First-principles data

Calculations on NiGaO3 (P-1) with r2SCAN+U yield a square root of the per-axis mean-square displacement (MSD) of Ni at 0 K of 0.034 Å, a square root of the per-axis mean-square displacement (MSD) of Ga at 0 K of 0.036 Å and a square root of the per-axis mean-square displacement (MSD) of O at 0 K of 0.051 Å.